an isolated pair of neutral Ar atoms, lowest electronic state found, the interaction energy over the bare nuclei's repulsion | scalar-relativistic r²SCAN (remark: this method missed its lab check on noble gases' repulsion below 80 eV) | ratio of the interatomic potential to the unscreened nuclear Coulomb repulsion at 0.45 Å 0.0996 | ratio of the interatomic potential to the unscreened nuclear Coulomb repulsion at 0.5 Å 0.0838 | ratio of the interatomic potential to the unscreened nuclear Coulomb repulsion at 0.6 Å 0.0621 | ratio of the interatomic potential to the unscreened nuclear Coulomb repulsion at 0.7 Å 0.0483 | ratio of the interatomic potential to the unscreened nuclear Coulomb repulsion at 0.8 Å 0.0370 | ratio of the interatomic potential to the unscreened nuclear Coulomb repulsion at 0.9 Å 0.0275
an isolated pair of neutral F and W atoms, lowest electronic state found, the interaction energy over the bare nuclei's repulsion | scalar-relativistic r²SCAN (remark: not checked against measurements; lacks spin-orbit coupling, which matters here) | ratio of the interatomic potential to the unscreened nuclear Coulomb repulsion at 1.4 Å 0.000273 | ratio of the interatomic potential to the unscreened nuclear Coulomb repulsion at 1.5 Å -0.000240 | ratio of the interatomic potential to the unscreened nuclear Coulomb repulsion at 1.6 Å -0.000592
Mg–Ag pair (neutral atoms, isolated), interaction energy as a fraction of the bare internuclear repulsion, lowest state identified | scalar-relativistic r²SCAN (remark: not checked against measurements) | ratio of the interatomic potential to the unscreened nuclear Coulomb repulsion at 0.5 Å 0.0669 | ratio of the interatomic potential to the unscreened nuclear Coulomb repulsion at 0.6 Å 0.0457 | ratio of the interatomic potential to the unscreened nuclear Coulomb repulsion at 0.7 Å 0.0322 | ratio of the interatomic potential to the unscreened nuclear Coulomb repulsion at 0.8 Å 0.0233 | ratio of the interatomic potential to the unscreened nuclear Coulomb repulsion at 0.9 Å 0.0170 | ratio of the interatomic potential to the unscreened nuclear Coulomb repulsion at 1 Å 0.0121
Cd–Te pair (neutral atoms, isolated), interaction energy as a fraction of the bare internuclear repulsion, lowest state identified | scalar-relativistic r²SCAN (remark: not checked against measurements) | ratio of the interatomic potential to the unscreened nuclear Coulomb repulsion at 1.4 Å 0.00188 | ratio of the interatomic potential to the unscreened nuclear Coulomb repulsion at 1.5 Å 0.00131 | ratio of the interatomic potential to the unscreened nuclear Coulomb repulsion at 1.6 Å 0.000899 | ratio of the interatomic potential to the unscreened nuclear Coulomb repulsion at 1.8 Å 0.000397 | ratio of the interatomic potential to the unscreened nuclear Coulomb repulsion at 2 Å 0.000136 | ratio of the interatomic potential to the unscreened nuclear Coulomb repulsion at 2.2 Å 8.15e-06